When BaMgMnS3 in Cmcm is calculated with r2SCAN, the specific heat at constant volume at 298 K is 0.443 J/(g K). When BeLi2O4Si in C2221 is calculated with r2SCAN, the specific heat at constant volume at 298 K is 1.06 J/(g K). We ran r2SCAN on orthorhombic As2O5 and found that its specific heat at constant volume at 298 K is 0.515 J/(g K). We ran r2SCAN on Ca4Nb2O9 in P21/c and found that its specific heat at constant volume at 298 K is 0.602 J/(g K). When MnO6TeZn2 in C2/c is calculated with r2SCAN+U, the specific heat at constant volume at 298 K is 0.466 J/(g K). When Nd2Ta2O7Cl2 in C2/m is calculated with r2SCAN, the specific heat at constant volume at 298 K is 0.314 J/(g K). We ran r2SCAN+U on MnFe2F6 in P42/mnm and found that its specific heat at constant volume at 298 K is 0.696 J/(g K). When Bi2ZnO4 in C2/m is calculated with r2SCAN+rVV10, the specific heat at constant volume at 298 K is 0.270 J/(g K). When KNa2O9P3 in P-1 is calculated with r2SCAN, the specific heat at constant volume at 298 K is 0.787 J/(g K). We ran r2SCAN on N6WZr3 in Cmc21 and found that its specific heat at constant volume at 298 K is 0.336 J/(g K). When α-BeO4S is calculated with r2SCAN, the specific heat at constant volume at 298 K is 0.793 J/(g K). We ran r2SCAN+U on F6GaV in R-3 and found that its specific heat at constant volume at 298 K is 0.691 J/(g K). We ran r2SCAN on CuAl2AsSe2 in I-4m2 and found that its specific heat at constant volume at 298 K is 0.387 J/(g K). We ran r2SCAN on AlGa3N4 in Cm and found that its specific heat at constant volume at 298 K is 0.461 J/(g K). When AgCa2F6 in P-1 is calculated with r2SCAN, the specific heat at constant volume at 298 K is 0.654 J/(g K). When AlBaGaO4 in C2 is calculated with r2SCAN, the specific heat at constant volume at 298 K is 0.436 J/(g K). When FFeO in Pmn21 is calculated with r2SCAN+U, the specific heat at constant volume at 298 K is 0.654 J/(g K). When BiK3Te3 in P213 is calculated with r2SCAN+rVV10, the specific heat at constant volume at 298 K is 0.242 J/(g K). When K3MnH5 in I4/mcm is calculated with r2SCAN, the specific heat at constant volume at 298 K is 0.892 J/(g K). When zinc-blende CdS is calculated with r2SCAN, the specific heat at constant volume at 298 K is 0.321 J/(g K). When CoO4P in Pna21 is calculated with r2SCAN+U, the specific heat at constant volume at 298 K is 0.639 J/(g K). When AcCsMo2O8 in P-3m1 is calculated with r2SCAN, the specific heat at constant volume at 298 K is 0.344 J/(g K). When Ag2BaS3SeSi in P1 is calculated with r2SCAN, the specific heat at constant volume at 298 K is 0.327 J/(g K). When CdVO3 in Pnma is calculated with r2SCAN+U, the specific heat at constant volume at 298 K is 0.452 J/(g K). We ran r2SCAN on AgO8S2Sc in C2/m and found that its specific heat at constant volume at 298 K is 0.574 J/(g K). When BLa3N2O3 in Pnma is calculated with r2SCAN, the specific heat at constant volume at 298 K is 0.341 J/(g K). We ran r2SCAN on GeO16Si7 in P3121 and found that its specific heat at constant volume at 298 K is 0.685 J/(g K). We ran r2SCAN on CuO4PdZn in Imma and found that its specific heat at constant volume at 298 K is 0.444 J/(g K). When BaFSe in C2/m is calculated with r2SCAN+rVV10, the specific heat at constant volume at 298 K is 0.302 J/(g K). When GeMgP2 in P-4m2 is calculated with r2SCAN, the specific heat at constant volume at 298 K is 0.545 J/(g K). We ran r2SCAN on monoclinic Cu2GeS3 in Cc and found that its specific heat at constant volume at 298 K is 0.457 J/(g K). When Al2O5V in Cmcm is calculated with r2SCAN+U, the specific heat at constant volume at 298 K is 0.729 J/(g K).